formula	functional	remark	result
AgTi gate on a-HfO₂	DFT-r2SCAN	a learned potential made the glass; this method failed a lab check: effective work function on HfO₂	effective work function (EWF) 3.60 eV
W₃Ba gate on a-Al₂O₃	DFT-r2SCAN	a learned potential made the glass; this method failed a lab check: effective work function on HfO₂	effective work function (EWF) 3.25 eV
Os3Y on amorphous SiO2	DFT-r2SCAN	a learned potential made the glass	effective work function (EWF) 3.41 eV; vacuum work function of the separated metal slab 2.70 eV; work per unit area to separate the interface without relaxation 1.88 J/m^2
Pd₃Cu gate on a-ZrO₂	DFT-r2SCAN	a learned potential made the glass; this method failed a lab check: effective work function on HfO₂	effective work function (EWF) 4.81 eV
Sn gate on a-ZrO₂	DFT-r2SCAN	a learned potential made the glass; this method failed a lab check: effective work function on HfO₂	effective work function (EWF) 4.12 eV
Hf₃Sn gate on a-ZrO₂	DFT-r2SCAN	a learned potential made the glass; this method failed a lab check: effective work function on HfO₂	effective work function (EWF) 3.72 eV
MgTa gate on a-Al₂O₃	DFT-r2SCAN	a learned potential made the glass; this method failed a lab check: effective work function on HfO₂	effective work function (EWF) 3.48 eV